| Formula | System | Functional | Remark | Result |
|---|---|---|---|---|
| amorphous LaAlO3 | reaction Al-O + CH3OH → Al-OCH3 + H-O of one molecule with one Al-O bond, at one 1.78 Å bond picked for a low transition state and for a low product, with the attacked Al bonded to 4 O, and the leaving O to 3 Al and 1 La at angles of 91°, 92° and 175° to the bond | r2SCAN+rVV10 | not checked against measurements; a learned potential made the glass; the search is unsure in glasses with a metal | pre-reaction complex (PRC) formation energy from the free gas molecule and the empty glass host 0.05 eV |
| dissociation of adsorbed AlCl$_{2}$ into adsorbed AlCl and Cl on Rh(100) | - | harmonic transition-state theory on optB88-vdW//rev-vdW-DF2 | the same calculation in rev-vdW-DF2 missed its lab check on barriers | log10 of the rate constant of the forward reaction in s⁻¹ at 200 °C 11.6; log10 of the rate constant of the forward reaction in s⁻¹ at 300 °C 11.6; log10 of the rate constant of the forward reaction in s⁻¹ at 400 °C 11.7; lg(k$_{rev}$/s⁻¹) at 300 °C, site-normalised, unit coverages 6.9 |